First-principles data

Calculations on InGa₂Al₃Sb₆ (P3m1, trigonal) (-2% isotropic strain within the (11-20) plane) with DFT-PBEsol (remark: without LO-TO splitting) yield an ω_max(Γ) of 331 cm^-1.